Task: estimate the PBEsol result for trigonal hafnium(IV) telluride [P-3m1, no. 164] (remark: doubtful: it includes the strain energy of another functional's geometry).
Answer: formation energy per atom -0.82 eV atom⁻¹

Q: What does PBE give for A15 Ta<sub>3</sub>Si (+3% uniaxial deformation along [110], cell otherwise fixed)?
A: The DOS within ~0.2 eV of E<sub>F</sub> is 1.078 states/eV per atom, the elastic strain energy is 13.14 meV atom⁻¹ and the uniaxial stress (tension positive) is 8.190 GPa.

Task: estimate the PBEsol result for tetragonal KCuH<sub>3</sub> [I4/mcm, no. 140] (+2.4% uniaxial deformation along [110], cell otherwise fixed) (remark: doubtful: the cells may differ in a second way, such as a distortion that only some of them made, so their differences needn't come from the stated change).
Answer: lowest zone-centre optic mode frequency (negative when imaginary) 76.98 cm^-1

Q: What does PBE give for tetragonal Hf<sub>5</sub>SiN<sub>8</sub> [I-4, no. 82] (at p = 8 GPa)?
A: The unit cell dimension a is 7.274 angstrom, the c is 6.532 angstrom, the density ρ is 9.923 g/cm³, the mean NN distance is 1.932 angstrom, the smallest first-neighbour distance of nitrogen is 1.791 angstrom and the largest N–ligand distance in the first coordination shell is 2.136 angstrom.

Q: What does revPBE give for hexagonal MoWRu<sub>4</sub>Co<sub>2</sub> [P-6m2, no. 187] (+2% (0001) biaxial strain, out-of-plane dimension fixed)?
A: The net magnetic moment μ is 0.43 μB/atom.

Task: estimate the PBE+D2 result for trigonal Be<sub>3</sub>CS [P3m1, no. 156].
Answer: orientationally averaged electronic relative permittivity ε<sub>r</sub>,∞ 8.542

Task: estimate the PBEsol result for L12 HfRh<sub>3</sub> (-1.2% equibiaxial strain in (001)) (remark: without LO-TO splitting).
Answer: highest phonon wavenumber at q = 0 (without LO–TO splitting) 217 cm^-1

Q: What does PW91 give for trigonal Ta<sub>2</sub>NbCN<sub>2</sub> [P3m1, no. 156]?
A: The DOS within ~0.2 eV of E<sub>F</sub> is 0.409 states/eV per atom.

Q: What does PBE+D3(BJ) give for trigonal tellurium (at p = 3 GPa)?
A: The lowest zone-centre optic mode frequency (negative when imaginary) is 81.95 cm^-1.

Task: estimate the CHGNet 0.3.0 (machine-learned potential) result for trigonal NiPd [P-3m1, no. 164] (-0.5% [11-20] uniaxial strain).
Answer: atomic volume 13.3 A^3/atom

Q: What does PBEsol give for tetragonal SnSeN<sub>2</sub>S [I-4m2, no. 119] (+1% [110] uniaxial strain)?
A: The unit cell dimension a is 3.566 angstrom, the c is 12.17 angstrom, the density ρ is 5.533 g/cm³, the mean NN distance is 2.104 angstrom, the smallest first-neighbour distance of sulfur is 2.503 angstrom and the largest S–ligand distance in the first coordination shell is 2.540 angstrom.

Q: What does PBE give for monoclinic InGa<sub>2</sub>N<sub>3</sub> [Cm, no. 8] (+2% (100) biaxial strain, out-of-plane dimension fixed)?
A: The computed band gap is 0.29 eV.

Q: What does PBEsol give for B1 hafnium(IV) carbide (+2% uniaxial deformation along [001], cell otherwise fixed) (remark: without LO-TO splitting)?
A: The highest phonon wavenumber at q = 0 (without LO–TO splitting) is 465 cm^-1.

Q: What does LDA give for cubic LiRuIn<sub>2</sub> [Fm-3m, no. 225] (+4.5% equibiaxial strain in (110))?
A: The DOS within ~0.2 eV of E<sub>F</sub> is 0.507 states/eV per atom, the average Fermi velocity is 6.230 10⁵ m/s, the elastic strain energy is 38.69 meV atom⁻¹ and the direction-averaged in-plane stress σ<sub>ip</sub> (positive for tension) is 7.888 GPa.

Q: What does HSE06 give for cubic CaCdCo<sub>4</sub>O<sub>8</sub> [F-43m, no. 216] (at p = 5 GPa)?
A: The computed smallest direct gap is 3.746 eV.

Task: estimate the PBEsol result for orthorhombic ferrous telluride [Cmcm, no. 63].
Answer: DOS within ~0.4 eV of E<sub>F</sub> 1.162 states/eV per atom and largest single-site spin moment (m<sub>max</sub>) 0.682 μB
In experiments on FeTe (P4/nmm), the ordered moment is 2 μB (for Fe, approximate value, slight excess Fe, neutron diffraction).